Relaxed structures from a DFT study of Hg on Zn's site at the perfect basal screw dislocation in ZnO (P63mc)

They can include metastable forms and reference structures, such as a clean host or a free molecule. Learned potentials proposed many of the starting structures, and made any amorphous part.

The defect in the dipole's cell (HgO288Zn287, charge +2), relaxed in r2SCAN:
576
Lattice="16.8602 -15.5683 1.6174 16.7856 15.5684 -1.618 0 0 12.941" pbc="T T T"
O 23.574 7.462 -0.67
Zn 10.484 8.084 -0.658
O 12.349 7.469 -0.471
Zn 21.718 8.101 -0.478
O 21.719 10.08 -0.464
Zn 12.363 10.662 -0.485
O 21.711 4.89 -0.383
Zn 12.36 5.492 -0.4
O 17.967 7.482 -0.384
Zn 16.099 8.096 -0.381
O 16.099 10.073 -0.385
Zn 17.968 10.697 -0.377
O 16.106 4.878 -0.305
Zn 17.972 5.507 -0.299
O 17.962 12.673 -0.298
Zn 16.093 13.289 -0.293
O 12.339 2.275 -0.188
Zn 21.689 2.921 -0.218
O 17.963 2.285 -0.136
Zn 16.097 2.906 -0.131
O 16.134 -0.306 0.123
O 21.708 -0.318 0.14
Zn 18.001 0.318 0.113
Zn 12.384 0.315 0.191
Zn 23.543 0.348 0.229
O 3.933 2.285 0.211
Zn 30.109 2.905 0.207
Zn 16.131 -2.278 0.291
O 12.388 -2.905 0.38
Zn 21.741 -2.287 0.372
O 10.54 -0.303 0.412
O 26.31 2.225 0.41
Zn 7.714 2.862 0.46
Zn 23.612 -4.894 0.628
O 23.595 -2.923 0.559
Zn 10.531 -2.268 0.582
O 7.715 4.841 0.587
Zn 26.362 5.492 0.628
O 10.529 -5.494 0.682
O 27.348 -5.501 0.933
Zn 24.513 8.101 0.946
Zn 6.794 -4.854 0.971
O 6.789 -2.874 1.013
Zn 27.362 -2.345 0.985
O 27.435 -0.397 0.984
O 24.532 4.84 1.038
Zn 9.549 5.472 1.002
O 9.545 7.454 0.96
O 20.773 7.486 1.139
Zn 13.294 8.081 1.149
O 13.299 10.056 1.136
O 29.226 -2.936 1.234
Zn 4.926 -2.273 1.228
Zn 24.529 2.861 1.157
O 13.302 4.873 1.218
Zn 20.776 5.512 1.238
O 15.162 7.472 1.235
Zn 18.907 8.103 1.233
O 18.907 10.08 1.239
Zn 15.161 10.692 1.233
Zn 20.776 10.698 1.154
Zn 6.782 0.35 1.293
O 9.488 2.243 1.251
O 18.911 4.884 1.317
Zn 15.169 5.496 1.312
O 15.155 12.668 1.324
Zn 18.902 13.293 1.322
O 4.938 -0.299 1.439
Zn 29.218 0.313 1.401
O 20.766 2.279 1.41
Zn 13.288 2.905 1.431
O 32.962 -0.307 1.499
Zn 1.183 0.319 1.503
O 15.153 2.284 1.486
Zn 18.905 2.912 1.48
O 18.941 -0.306 1.734
Zn 15.194 0.315 1.739
O 15.189 -13.285 1.759
Zn 18.934 -12.655 1.761
O 13.333 -0.309 1.813
Zn 20.807 0.324 1.773
O 29.149 2.265 1.823
Zn 4.878 2.913 1.832
O 18.945 -10.682 1.923
Zn 15.203 -10.067 1.931
O 15.195 -2.9 1.911
Zn 18.94 -2.277 1.909
O 24.43 -0.363 1.858
O 13.34 -10.697 2.032
Zn 20.811 -10.064 2.004
O 15.199 -8.092 2.004
Zn 18.942 -7.468 2.006
O 18.945 -5.491 1.996
Zn 15.199 -4.874 2.002
O 20.808 -2.9 2
Zn 13.326 -2.28 1.995
Zn 9.549 0.331 2.019
Zn 27.31 2.941 2.018
O 20.809 -8.089 2.1
Zn 13.331 -7.469 2.091
O 13.334 -5.495 2.101
Zn 20.814 -4.878 2.076
O 6.71 2.252 2.051
O 9.574 -2.889 2.203
Zn 24.541 -2.306 2.176
O 27.335 4.896 2.238
Zn 6.761 5.472 2.207
O 9.579 -8.1 2.279
Zn 24.553 -7.481 2.29
O 24.56 -5.496 2.259
Zn 9.588 -4.867 2.299
O 7.732 -5.488 2.587
Zn 26.412 -4.864 2.555
O 26.402 -2.872 2.639
Zn 7.743 -2.25 2.637
O 10.505 4.854 2.62
Zn 23.585 5.49 2.649
O 23.575 7.469 2.562
Zn 10.485 8.086 2.576
O 3.983 -2.892 2.843
Hg 26.375 0.345 2.833
O 23.562 2.246 2.822
Zn 12.36 5.492 2.835
O 12.348 7.468 2.766
O 17.968 7.481 2.849
Zn 21.719 8.104 2.757
O 16.1 10.073 2.849
O 21.718 10.083 2.77
Zn 12.359 10.676 2.753
Zn 30.145 -2.283 2.856
O 7.793 -0.276 2.868
Zn 10.483 2.892 2.869
O 16.106 4.878 2.93
O 21.719 4.883 2.851
Zn 17.973 5.506 2.933
Zn 16.099 8.097 2.853
Zn 17.969 10.697 2.857
O 17.963 12.673 2.937
Zn 16.093 13.29 2.944
O 30.14 -0.308 3.039
O 12.339 2.275 3.046
Zn 21.717 2.911 3.021
O 2.127 -0.303 3.116
Zn 3.99 0.333 3.063
Zn 32.012 0.315 3.112
O 17.963 2.286 3.097
Zn 16.097 2.907 3.103
Zn 18.003 0.32 3.349
O 17.995 -13.283 3.376
Zn 16.129 -12.659 3.377
O 16.136 -0.305 3.359
O 21.739 -0.305 3.409
Zn 12.383 0.314 3.426
O 3.932 2.284 3.445
Zn 30.103 2.913 3.437
O 16.141 -10.688 3.549
Zn 18.006 -10.061 3.54
O 18.002 -2.896 3.529
Zn 16.132 -2.277 3.526
Zn 23.587 0.339 3.519
O 21.753 -10.682 3.621
Zn 12.405 -10.053 3.646
O 18.005 -8.087 3.623
Zn 16.135 -7.468 3.621
O 16.139 -5.493 3.621
Zn 18.007 -4.872 3.612
O 12.387 -2.907 3.614
Zn 21.747 -2.277 3.616
O 10.539 -0.305 3.646
O 12.393 -8.082 3.71
Zn 21.755 -7.477 3.715
O 21.757 -5.497 3.695
Zn 12.389 -4.882 3.717
O 26.34 2.476 3.726
Zn 7.713 2.862 3.695
O 23.612 -2.889 3.829
Zn 10.531 -2.269 3.817
O 7.714 4.841 3.82
O 23.613 -8.113 3.906
Zn 10.521 -7.482 3.904
O 10.528 -5.5 3.917
Zn 23.616 -4.869 3.88
Zn 26.375 5.463 3.878
O 27.351 -5.5 4.167
Zn 6.795 -4.857 4.208
O 6.789 -2.877 4.248
Zn 9.549 5.47 4.236
O 9.545 7.452 4.193
Zn 24.519 8.09 4.184
Zn 27.364 -2.283 4.29
O 24.519 4.889 4.284
Zn 24.521 2.914 4.428
O 20.774 7.486 4.372
Zn 13.293 8.086 4.383
O 13.297 10.062 4.37
Zn 20.776 10.7 4.388
O 29.22 -2.919 4.475
Zn 4.926 -2.274 4.463
Zn 6.781 0.349 4.527
O 9.487 2.243 4.485
O 13.302 4.872 4.452
Zn 15.168 5.499 4.546
Zn 20.779 5.511 4.467
O 15.161 7.474 4.469
Zn 18.907 8.102 4.467
O 18.907 10.079 4.473
Zn 15.163 10.689 4.468
O 20.763 2.289 4.642
O 18.911 4.889 4.551
O 15.162 12.663 4.56
Zn 18.902 13.294 4.557
O 4.938 -0.299 4.673
O 27.464 -0.34 4.658
O 32.959 -0.305 4.727
Zn 1.182 0.32 4.734
Zn 29.28 0.336 4.707
O 15.153 2.283 4.719
Zn 13.288 2.904 4.664
Zn 18.902 2.917 4.713
O 15.183 -13.286 4.992
Zn 18.933 -12.654 4.993
O 13.332 -0.31 5.047
O 18.943 -0.303 4.971
Zn 15.192 0.315 4.973
Zn 20.803 0.338 5.016
O 15.195 -2.899 5.145
Zn 18.94 -2.275 5.145
O 29.193 2.289 5.08
Zn 4.877 2.912 5.066
O 18.946 -10.681 5.157
Zn 15.203 -10.064 5.166
Zn 20.811 -10.061 5.238
O 15.2 -8.089 5.239
Zn 18.942 -7.468 5.24
O 18.946 -5.491 5.23
Zn 15.2 -4.873 5.237
O 20.807 -2.898 5.236
Zn 13.325 -2.281 5.229
O 24.626 -0.271 5.193
O 13.338 -10.689 5.265
O 20.81 -8.086 5.333
Zn 13.333 -7.466 5.329
O 13.335 -5.492 5.337
Zn 20.814 -4.876 5.312
Zn 9.549 0.33 5.253
O 6.709 2.25 5.285
Zn 27.356 2.94 5.34
O 9.574 -2.891 5.438
Zn 24.567 -2.245 5.437
Zn 6.76 5.469 5.441
O 9.585 -8.113 5.52
Zn 24.551 -7.487 5.525
O 24.555 -5.507 5.496
Zn 9.587 -4.869 5.533
O 27.341 4.903 5.515
O 7.734 -5.494 5.823
Zn 26.407 -4.882 5.792
O 23.573 7.481 5.806
Zn 10.486 8.077 5.812
O 26.389 -2.908 5.885
Zn 7.744 -2.25 5.872
O 10.505 4.852 5.854
Zn 23.577 5.504 5.901
O 12.351 7.465 6
Zn 21.714 8.106 5.992
O 21.717 10.085 6.005
Zn 12.354 10.679 5.987
O 3.984 -2.891 6.077
Zn 30.153 -2.282 6.099
O 7.793 -0.276 6.103
Zn 26.36 0.35 6.149
O 23.532 2.266 6.054
Zn 10.483 2.89 6.103
O 21.712 4.896 6.092
Zn 12.361 5.49 6.069
O 17.968 7.483 6.084
Zn 16.099 8.096 6.088
O 16.101 10.072 6.084
Zn 17.97 10.696 6.092
O 16.105 4.88 6.164
Zn 17.972 5.508 6.167
O 17.967 12.671 6.173
Zn 16.097 13.287 6.181
O 2.126 -0.302 6.349
O 30.199 -0.317 6.318
Zn 3.99 0.332 6.297
O 12.338 2.274 6.28
O 17.96 2.288 6.33
Zn 16.094 2.908 6.336
Zn 21.697 2.926 6.261
Zn 32.05 0.319 6.365
O 17.996 -13.282 6.609
Zn 16.129 -12.658 6.607
O 16.134 -0.305 6.593
O 21.756 -0.302 6.636
Zn 17.999 0.322 6.582
Zn 12.382 0.313 6.659
O 3.932 2.283 6.68
Zn 30.137 2.916 6.698
O 16.141 -10.687 6.783
Zn 18.007 -10.062 6.774
Zn 18.006 -4.872 6.846
O 12.387 -2.907 6.849
O 18 -2.897 6.762
Zn 16.13 -2.277 6.761
Zn 21.747 -2.275 6.85
Zn 23.594 0.361 6.76
O 21.752 -10.683 6.854
Zn 12.412 -10.055 6.889
O 12.395 -8.082 6.948
O 18.005 -8.087 6.857
Zn 16.136 -7.468 6.856
Zn 21.756 -7.475 6.95
O 16.139 -5.492 6.856
O 21.758 -5.495 6.93
O 10.538 -0.305 6.881
O 26.317 2.247 6.909
Zn 7.713 2.858 6.929
Zn 12.39 -4.882 6.954
O 23.612 -8.118 7.141
Zn 10.523 -7.48 7.136
Zn 23.618 -4.861 7.11
O 23.61 -2.881 7.057
Zn 10.53 -2.27 7.051
O 7.713 4.836 7.054
Zn 26.368 5.501 7.124
O 10.528 -5.498 7.153
O 27.353 -5.512 7.403
Zn 6.795 -4.858 7.44
O 9.542 7.446 7.428
Zn 24.513 8.106 7.424
O 6.79 -2.876 7.483
Zn 27.355 -2.272 7.501
O 24.534 4.859 7.516
Zn 9.548 5.466 7.471
Zn 24.534 2.884 7.644
O 20.771 7.492 7.61
Zn 13.293 8.086 7.617
O 13.297 10.062 7.602
Zn 20.777 10.699 7.625
O 29.211 -2.916 7.708
Zn 4.927 -2.274 7.698
O 27.38 -0.317 7.72
O 9.488 2.242 7.72
O 13.302 4.87 7.686
Zn 20.771 5.518 7.707
O 15.161 7.474 7.705
Zn 18.904 8.104 7.704
O 18.908 10.081 7.709
Zn 15.162 10.688 7.703
Zn 6.782 0.348 7.762
O 18.906 4.889 7.787
Zn 15.167 5.499 7.781
O 15.157 12.662 7.795
Zn 18.905 13.292 7.793
O 4.939 -0.299 7.907
Zn 29.217 0.314 7.919
O 20.751 2.286 7.877
Zn 13.286 2.902 7.899
Zn 18.893 2.918 7.948
O 32.979 -0.311 7.979
Zn 1.196 0.32 7.976
O 15.152 2.284 7.953
O 15.21 -13.284 8.236
Zn 18.933 -12.655 8.227
O 18.942 -0.304 8.201
Zn 15.189 0.315 8.206
Zn 20.803 0.335 8.241
O 13.329 -0.309 8.281
O 29.168 2.275 8.303
Zn 4.877 2.91 8.3
O 18.945 -10.682 8.392
Zn 15.211 -10.062 8.404
O 15.193 -2.901 8.38
Zn 18.937 -2.276 8.379
O 24.618 -0.275 8.414
O 13.347 -10.686 8.509
Zn 20.811 -10.062 8.471
O 15.201 -8.088 8.475
Zn 18.942 -7.468 8.475
O 18.945 -5.492 8.465
Zn 15.199 -4.875 8.472
Zn 20.813 -4.876 8.545
O 20.803 -2.899 8.466
Zn 13.324 -2.28 8.464
Zn 9.549 0.329 8.489
O 6.71 2.251 8.522
Zn 27.318 2.902 8.519
O 20.81 -8.087 8.566
Zn 13.332 -7.47 8.569
O 13.334 -5.495 8.575
O 24.555 -5.507 8.726
O 9.575 -2.888 8.674
Zn 24.565 -2.25 8.667
O 27.329 4.861 8.732
Zn 6.76 5.464 8.675
O 9.581 -8.092 8.76
Zn 24.55 -7.488 8.758
Zn 9.589 -4.867 8.768
Zn 26.408 -4.881 9.019
O 23.574 7.468 9.038
Zn 10.487 8.072 9.043
O 7.733 -5.483 9.061
O 26.389 -2.906 9.104
Zn 7.743 -2.251 9.107
O 10.505 4.852 9.09
Zn 23.579 5.49 9.128
O 12.352 7.462 9.233
Zn 21.717 8.104 9.228
O 21.718 10.083 9.242
Zn 12.354 10.677 9.22
O 3.987 -2.892 9.314
Zn 30.149 -2.284 9.33
O 7.793 -0.277 9.339
Zn 26.361 0.337 9.302
O 23.527 2.258 9.274
Zn 10.484 2.889 9.339
O 21.711 4.893 9.324
Zn 12.361 5.487 9.304
O 17.967 7.483 9.321
Zn 16.098 8.096 9.323
O 16.101 10.071 9.319
Zn 17.97 10.696 9.328
O 16.102 4.88 9.399
Zn 17.968 5.509 9.404
O 17.966 12.672 9.408
Zn 16.097 13.288 9.413
O 30.171 -0.317 9.526
Zn 3.997 0.333 9.535
O 12.339 2.275 9.517
Zn 21.694 2.923 9.49
O 2.136 -0.304 9.59
Zn 32.027 0.314 9.591
O 17.955 2.287 9.565
Zn 16.09 2.909 9.572
O 18.005 -13.282 9.849
O 16.128 -0.307 9.826
Zn 17.992 0.321 9.811
Zn 16.142 -12.657 9.856
O 21.749 -0.306 9.863
Zn 12.383 0.314 9.896
O 3.936 2.284 9.918
Zn 30.115 2.904 9.922
O 16.145 -10.686 10.023
Zn 18.01 -10.061 10.011
O 17.997 -2.899 9.995
Zn 16.128 -2.279 9.996
Zn 23.588 0.353 9.979
O 21.751 -10.685 10.089
Zn 12.399 -10.068 10.124
O 18.006 -8.087 10.093
Zn 16.136 -7.469 10.094
O 16.137 -5.493 10.092
Zn 18.005 -4.874 10.081
O 12.388 -2.905 10.086
Zn 21.742 -2.279 10.083
O 10.539 -0.303 10.117
O 26.307 2.236 10.12
O 12.389 -8.094 10.184
Zn 21.755 -7.479 10.183
O 21.756 -5.499 10.163
Zn 12.392 -4.879 10.19
Zn 7.713 2.861 10.165
Zn 23.616 -4.866 10.34
O 23.605 -2.888 10.283
Zn 10.531 -2.268 10.287
O 7.713 4.841 10.292
Zn 26.369 5.484 10.346
O 23.61 -8.123 10.373
Zn 10.526 -7.47 10.377
O 10.529 -5.492 10.39
O 27.354 -5.518 10.63
Zn 6.794 -4.853 10.679
O 6.79 -2.874 10.72
Zn 27.351 -2.283 10.722
O 24.532 4.85 10.746
Zn 9.55 5.467 10.708
O 9.547 7.449 10.665
Zn 24.515 8.097 10.656
O 20.771 7.489 10.845
O 13.298 10.056 10.834
O 29.208 -2.919 10.943
Zn 4.926 -2.273 10.935
O 27.372 -0.322 10.868
Zn 24.529 2.875 10.864
O 13.302 4.872 10.924
Zn 20.771 5.516 10.941
O 15.162 7.473 10.941
Zn 13.294 8.081 10.851
Zn 18.904 8.104 10.94
O 18.906 10.08 10.945
Zn 15.163 10.687 10.937
Zn 20.776 10.698 10.861
Zn 6.784 0.35 10.999
O 9.488 2.244 10.956
O 18.906 4.889 11.022
Zn 15.168 5.497 11.019
O 15.161 12.66 11.027
Zn 18.903 13.293 11.028
O 4.94 -0.299 11.147
Zn 29.204 0.304 11.141
O 20.749 2.286 11.108
Zn 13.288 2.903 11.137
O 32.975 -0.309 11.202
Zn 1.192 0.32 11.207
O 15.153 2.284 11.192
Zn 18.89 2.917 11.183
O 18.926 -0.308 11.431
Zn 15.193 0.315 11.444
O 15.195 -13.287 11.468
Zn 18.939 -12.654 11.468
O 13.331 -0.308 11.518
Zn 20.783 0.333 11.461
O 29.158 2.265 11.534
Zn 4.879 2.913 11.538
O 18.947 -10.682 11.629
Zn 15.202 -10.066 11.639
O 15.194 -2.901 11.617
Zn 18.934 -2.28 11.612
O 24.604 -0.285 11.627
O 13.339 -10.697 11.742
Zn 20.813 -10.064 11.707
O 15.199 -8.091 11.711
Zn 18.942 -7.47 11.711
O 18.942 -5.494 11.7
Zn 15.199 -4.876 11.708
O 20.798 -2.907 11.697
Zn 13.326 -2.278 11.7
Zn 9.55 0.331 11.725
Zn 27.307 2.896 11.735
O 20.81 -8.09 11.801
Zn 13.33 -7.474 11.802
O 13.334 -5.498 11.809
Zn 20.812 -4.882 11.779
O 6.711 2.252 11.758
O 9.574 -2.887 11.91
Zn 24.556 -2.26 11.897
Zn 6.762 5.47 11.914
O 9.582 -8.106 11.991
Zn 24.55 -7.502 11.989
O 24.55 -5.524 11.953
Zn 9.586 -4.864 12.004
O 27.325 4.855 11.959
Zn 26.402 -4.902 12.245
O 7.733 -5.491 12.295
O 26.377 -2.93 12.315
Zn 7.744 -2.247 12.343
O 10.505 4.854 12.327
Zn 23.58 5.482 12.36
O 3.984 -2.892 12.549
Zn 26.347 0.335 12.459
O 23.525 2.257 12.502
Zn 30.153 -2.287 12.561
O 7.794 -0.274 12.575
Zn 10.484 2.892 12.576
O 30.186 -0.319 12.735
O 2.128 -0.302 12.825
Zn 3.991 0.333 12.771
Zn 32.036 0.318 12.817
O 17.999 -13.282 13.083
Zn 16.134 -12.658 13.085
Zn 18.008 -10.062 13.246
O 18.001 -2.898 13.235
O 16.142 -10.688 13.255
O 21.753 -10.682 13.327
O 18.006 -8.087 13.329
Zn 16.136 -7.469 13.328
O 16.138 -5.494 13.327
Zn 18.006 -4.874 13.317
Zn 12.394 -10.071 13.357
O 12.388 -8.097 13.418
Zn 21.752 -7.485 13.421
O 21.748 -5.507 13.4
Zn 12.391 -4.878 13.423
O 23.613 -8.116 13.615
Zn 10.525 -7.472 13.607
